Calculated properties

rearranged form of fluorinated wurtzite ZnO(10-10), with F, recoil ejection of ZnF from the surface, kick along the outward normal to the group ZnF as a whole with ligands that it shared with its neighbours, which has 3 Zn-F, 1 Zn-O and 1 F-Zn bonds to the surface and whose Zn lies 1.34 Å below the highest atom, 1.34 nm² cell at 0 K; r2SCAN meta-GGA; mean length of its Zn-F bonds to the surface before the kick 2.07 angstrom; Zn–O distance (bond to the surface, before recoil) 1.98 angstrom; F–Zn distance (bond to the surface, before recoil) 1.92 angstrom; intragroup Zn-F bond length before the kick 1.92 angstrom; net charge of the group from Bader analysis before the impulse 0.71 e; pre-kick Bader charge of the kicked Zn 1.44 e